cubic Ta (Im-3m), nickel hopping between interstitial positions by PBEsol on r2SCAN geometries (remark: not checked against measurements; activation energies built on it missed their lab check) -> migration barrier (in all three dimensions) 0.07 eV
W (Im-3m), He migration by the interstitial mechanism, path: the lowest for long-range travel by DFT (PBEsol) (remark: this method missed its lab check) -> migration barrier at a hydrostatic volume change of -1.5% 0.085 eV, migration barrier at a hydrostatic volume change of +1.5% 0.069 eV, migration barrier at -2% biaxial strain in the (110) plane in the most favourable orientation 0.059 eV, migration barrier at +2% biaxial strain in the (110) plane in the most favourable orientation 0.022 eV, migration barrier at -1% strain under uniaxial stress along [100] in the most favourable orientation 0.077 eV, migration barrier at +1% strain under uniaxial stress along [100] in the most favourable orientation 0.064 eV
tetragonal NbAs (I4$_{1}$md), free-standing 1.25 nm diameter [100] nanowire, periodic Nb$_{12}$As$_{12}$ cell of 24 atoms, current parallel to the wire, at 300 K by PBEsol + non-self-consistent spin-orbit coupling on rescaled r2SCAN geometries (remark: not checked against measurements; partly reconstructed from the ideal cut; functionals differ widely on its moments; its moments gain little, and may vanish with more k-points) -> ballistic conductance 3.75 G₀, ballistic conductance per cross-sectional area 0.241 ×10¹⁵ S/m², ratio to the bulk's ballistic conductance per area 5.19, ratio to the bulk's conductivity (at the same constant relaxation time) 2.02
dried amorphous SiO$_{2}$ substrate with exposed, strained silicon sites and 1.4 × 10¹⁴ free OH groups per cm², Cl atom (bonded to Si of the surface) of reacted Si2Cl6 (split into Cl5Si2 (on O) and Cl (on Si)), areal coverage of 0.69 per square nanometer by HSE06 ΔSCF on r2SCAN+rVV10 geometries (remark: not checked against measurements; one small patch, and a learned potential made the glass; the surface is metastable, as it has a lower form; other products may be lower) -> core-level Cl 2p3/2 binding-energy shift (relative to Cl bonded to Si in gaseous Si2Cl6) -0.54 eV
reduction half-cell [SnF$_{3}$(H$_{2}$O)$_{3}$]⁺ + 2 e⁻ ⇌ [SnF$_{3}$]⁻ + 3 H$_{2}$O (aqueous) by r2SCAN-D4/SMD//B3LYP-D4 with no outer waters and a literature proton hydration energy (remark: the same calculation in ωB97M-V/SMD missed its lab check; the method's mean absolute error on like measurements is 0.26 V) -> standard reduction potential vs SHE 0.38 V
gas-phase dissociative electron attachment e⁻ + FeCp → Fe⁻ + Cp by r2SCAN-D4//ωB97X-D3(BJ) (remark: not checked against measurements; a ground state's spin is unsure) -> thermochemical threshold energy at 0 K 2.43 eV
gas-phase dissociative ionization e⁻ + WEtCl5 → WCl5 + C2H5⁺ + 2 e⁻ by ωB97M-V//ωB97X-D3(BJ) (remark: not checked against measurements) -> thermochemical threshold energy at 0 K 8.78 eV
interstitial N at the coincidence interface of Si-terminated CoSi2(111) with two sheets of graphene, one solute atom per 1.10 nm², matched at 3:7 surface cells, rotated by 10.9°, graphene strained by 0.1% and 0.1% by RPBE+D4 (remark: not checked against measurements; an idealized interface, with no sites tried inside the graphene) -> segregation energy from an interstitial site in bulk CoSi2 (negative if bound) (most stable site) -1.21 eV
bare TiN(100) slab, reaction HfCl4 → HfCl3* + Cl* at a full inhibitor layer of ethanol (bound by EtOH → C2H5O* + ½ H2; 6.7 per nm²), less one molecule per cell,, 1.78 nm² of surface per supercell by r2SCAN+rVV10 -> Bader charge of the reacting Ti atom at the transition state 1.90 e, Bader charge of the reacting N atom at the transition state -1.79 e, Bader charge of the reacting Hf atom at the transition state 2.54 e, Bader charge of the reacting Cl atom at the transition state -0.71 e
gaseous SiH2(NMe3), name: dihydrido(trimethylamine)silicon by r2SCAN-D4//ωB97X-D3(BJ) (remark: not checked against measurements; the ion is at best metastable; a dipole-bound anion wouldn't show in this basis) -> adiabatic electron affinity (the anion is in loosely held pieces) 0.07 eV
gas-phase oxidative addition Rh(C2H4)2(acac) + SiH4 → RhH(C2H4)2(SiH3)(acac), acac: acetylacetonate by ωB97X-D3(BJ) -> Hirshfeld charge on the Rh in the product 0.34 e
GaAs (F-43m) with Sn on 3.7% of the Ga sites (8.1×10²⁰ cm⁻³), periodic array of neutral dopants, at the undoped r2SCAN lattice, no spin-orbit coupling by TASK on r2SCAN geometries (remark: the same calculation in HSE06 missed its lab check; the mass is rough, as the band is strongly mixed; the sampled k-points may miss some valleys) -> optical effective mass of the electrons 0.228 m_e, unscreened plasma energy 2.22 eV
platinum replacing one ruthenium atom in the topmost atomic plane of the aluminum/ruthenium-terminated (110) surface of RuAl by rev-vdW-DF2 -> height of Pt above the clean surface's top atoms -0.04 Å, displacement of Pt from the lattice site 0.02 Å, distance from Pt to the nearest Al 2.59 Å, distance from Pt to the nearest Ru 2.97 Å, Bader charge of Pt -1.99 e, largest displacement of a host atom 0.03 Å
AlN(10-10) surface with one NH$_{2}$ on every surface Al atom and one H on every surface N atom, etch step *Al + *NH2 + HBr(g) → *Al-Br + NH3(g) (HBr turning NH2 into NH3), simulation box with 0.93 nm² in-plane area by RPBE//r2SCAN+rVV10 (remark: not checked against measurements) -> reaction energy (from the separated reactants to the separated products) -0.75 eV, reaction energy (from the separated reactants to the separated products, at the best site found) -0.85 eV
Ru(0001) with 1.0×10¹⁴ F/cm² on its terrace, etch step *RuO2F + *F → RuO2F2(g) (the Ru is an adatom, and takes F from the terrace), periodic surface cell, 1.01 nm² in area by r2SCAN+rVV10 -> zero-point correction to the activation barrier 0.00 eV, zero-point correction to the reaction energy (to the separated products) 0.00 eV
cubic Ag (Fm-3m), free-standing 1.85 nm thick (100) film, 9 monolayers, 300 K, transport along [001] by PBEsol + non-self-consistent spin-orbit coupling on rescaled r2SCAN geometries (remark: not checked against measurements) -> ballistic conductance per width (Fermi level shifted by -0.2 eV) 19.1 G₀/nm, ballistic conductance per width (Fermi level shifted by -0.1 eV) 19.0 G₀/nm, ballistic conductance per width (Fermi level shifted by +0.1 eV) 19.9 G₀/nm, ballistic conductance per width (Fermi level shifted by +0.2 eV) 20.5 G₀/nm
OH-terminated amorphous InGaZnO$_{4}$ (6.9 OH nm⁻²), Cl atom (in ClH2Si; bonded to Si) of reacted SiH2Cl2 (split into ClH2Si (on O) and Cl (on Ga)), areal coverage of 0.86 per square nanometer by PBEsol ΔSCF on r2SCAN+rVV10 geometries (remark: its lab check passed, but had no case like this; one small patch, and a learned potential made the glass; the surface is metastable, as it has a lower form; other products may be lower) -> core-level Cl 2p3/2 binding energy (from the vacuum level of the adsorbate-free surface, calibrated to one measured line) 204.52 eV
unsupported (101) nanosheet comprising 8 cationic layers of orthorhombic Pca21-HfO$_{2}$, polar axis along c, under -1.5% biaxial strain, clean surfaces labeled by the as-cut polarization by r2SCAN+rVV10 (remark: not checked against measurements) -> energy of the equally strained crystal that it was cut from relative to the bulk monoclinic (P21/c) phase without strain 65.0 meV per cation
H$_{12}$Si$_{108}$ model of a-Si:H with 10% H, reaction Si-H + H2 → Si-H + H2 of one molecule with one Si-H bond, at one 1.49 Å bond picked as typical, with the attacked Si bonded to 1 H and 3 Si, and the leaving H to 1 Si by PBE0-D3(BJ) on r2SCAN+rVV10 geometries (remark: a learned potential made the glass) -> calculated gap of the cell at Γ (before the molecule comes) 2.33 eV, calculated gap of the cell at Γ (with the molecule beside it, before it reacts) 2.35 eV, calculated gap of the cell at Γ (at the transition state) 2.28 eV, calculated gap of the cell at Γ (in the product) 2.33 eV
single gas-phase pair of neutral B and Kr atoms, lowest-energy electronic solution found, head-on encounter, energy as E$_{CM}$ by scalar-relativistic Hartree-Fock (remark: not checked against measurements) -> distance of closest approach (at 1 eV) 2.268 Å, distance of closest approach (at 3 eV) 1.801 Å, distance of closest approach (at 10 eV) 1.386 Å, distance of closest approach (at 30 eV) 1.108 Å, distance of closest approach (at 100 eV) 0.817 Å, distance of closest approach (at 300 eV) 0.566 Å
NbC (Fm-3m), (111) surface, 15.5 Å slab, relaxed in the 1×1 cell, cut between atomic planes 1.29 Å apart, with C outermost on one side and Nb on the other, on the side cut with Nb outermost, for the Nb atom 2.44 Å below the outermost atom by r2SCAN meta-GGA -> outward displacement from the bulk site 0.03 Å, lateral displacement from the bulk site 0.00 Å, Bader charge 1.74 e, shortest Nb-C distance 2.25 Å
a single B adatom on Mo(110) by RPBE (remark: not checked against measurements) -> adsorption energy from the free atom (negative if bound) -5.814 eV
2×1-reconstructed Si$_{0.5}$Ge$_{0.5}$(100) surface, one H per dimer atom, etch step (*Si)GeH3 + H(g) → *Si• + GeH4(g) (H• breaking the last Ge-Si back bond, from the Ge side; once the site has reacted with 2 H2), initial first coordination shell of one Ge: H at 1.53, 1.53, 1.54 Å and Si at 2.39 Å, in-plane cell area 1.22 nm² by HSE06-D3(BJ)//r2SCAN+rVV10 (remark: not checked against measurements; one random arrangement of the alloy) -> reaction energy (from the separated reactants to the separated products) -0.98 eV, reaction energy (from the separated reactants to the adsorbed products, before desorption) -1.35 eV, desorption energy of the gaseous product 0.37 eV
single Co atom on unsupported 1H-phase MoTe$_{2}$ monolayer with one Mo atom removed by HSE06+rVV10 on r2SCAN+rVV10 geometries (remark: the same calculation in r2SCAN+rVV10 missed its lab check) -> binding energy (at its deepest site, against the free atom, positive if bound) 5.69 eV, energy relative to an adatom on the pristine sheet (at its deepest site) -4.45 eV